When hexagonal Ni3In is calculated with r2SCAN (remark: doubtful: the average over energy may be far from the value at the Fermi level itself, and can even change the other way), the spin polarization P close to the Fermi level is -40.40 %.
We ran PBEsol on a neutral vacant Fe site (VFe) (site 1 of 2) in Fe3Al5 (P4/mmm, no. 123) (32 atoms per supercell) and found that its spin polarization P close to the Fermi level is -12.94 %.
When neutral H in an interstitial position (H_i) in Ba6Os2N6O (R-3, no. 148) (30 atoms per supercell) is calculated with PBEsol (remark: doubtful: the cells may be in different spin or electronic states, so their differences needn't come from the stated change), the spin polarization P close to the Fermi level is 4.05 %, the net spin magnetic moment per cell is 0.775 Bohr magnetons and the largest local magnetic moment (spin contribution) is 0.238 Bohr magnetons.
We ran HSE12s on a Pb atom occupying an Ag lattice site (PbAg) (next to 4 Ag, 5 Co and 3 Cu) in Co2Ag2Cu3 (Cm, no. 8) (1-in-10 replacement) (remark: doubtful: the run may have ended in a false, metastable or unconverged electronic or spin state) and found that its spin polarization P close to the Fermi level is -10.93 %, its net spin magnetic moment per cell is 19.89 Bohr magnetons and its largest local magnetic moment (spin contribution) is 2.080 Bohr magnetons.
We ran r2SCAN on a neutral vacant Se site (Va_Se) (next to 2 Hf and 1 Ti) in a sheet of HfTiVSe6 (27 atoms per supercell) and found that its spin polarization P close to the Fermi level is 84.26 %, its net spin magnetic moment per cell is 5 Bohr magnetons and its largest local magnetic moment (spin contribution) is 1.767 Bohr magnetons.
We ran r2SCAN on a neutral vacant As site (VAs) in Ba2MnZn2As2O2 (I4/mmm, no. 139) (36 atoms per supercell) (remark: doubtful) and found that its spin polarization P close to the Fermi level is -25.61 %.
We ran HSE06 on the (110) surface of Co2Pt2NiAl (P4mm) (7.6 Å film) (remark: doubtful) and found that its spin polarization P close to the Fermi level is -21.64 %.
When KNa2NiO2 (I4/mmm, no. 139) is calculated with PBEsol, the spin polarization P close to the Fermi level is -97.56 % and the largest local magnetic moment (spin contribution) is 0.728 Bohr magnetons.
We ran r2SCAN on a Br atom occupying a Te lattice site (BrTe) (6-fold site) in a sheet of GdTe3 (1-in-24 replacement) (remark: doubtful) and found that its spin polarization P close to the Fermi level is 3.16 %.
When the (010) surface of Zr2CrN3 (Immm) (9.0 Å film) is calculated with HSE06 (remark: doubtful), the spin polarization P close to the Fermi level is -9.75 %.
We ran PBEsol on Mn3Al2B2 (Cmmm) and found that its spin polarization P close to the Fermi level is -33.22 % and its largest local magnetic moment (spin contribution) is 1.677 Bohr magnetons.
We ran PBEsol on the (110) surface of Hf5ZrCo4 (P4/mmm) (6.7 Å film) (remark: doubtful) and found that its spin polarization P close to the Fermi level is 3.24 %.